Simulation summary

| formula | symmetry | method | energy of formation [eV per atom] |
|---|---|---|---|
| Sr2HfNbS6 | P4/mmm | MACE-MPA-0 (machine-learned potential) | -1.47 |